Calculated properties

| crystal | case | theory | remark | carbon-13 contact hyperfine coupling [MHz] | anisotropic ¹³C HFC A_aniso (A∥ = A_iso + 2A_aniso) [MHz] |
|---|---|---|---|---|---|
| 4H-carborundum | B–H complex (B_C–Hᵢ), 4H polytype, charge -1, spin 1/2, on the quasi-cubic site of C, about Cs symmetry, nucleus: C with 4 Si at 1.87 to 1.89 Å, 3.4 Å from the atom with the most spin, mean of 2 alike | r2SCAN on HSE06 geometries | this charge is never the stable one; in a test radical the isotropic part was over 25% off the all-electron value | 34.5 | 0.38 |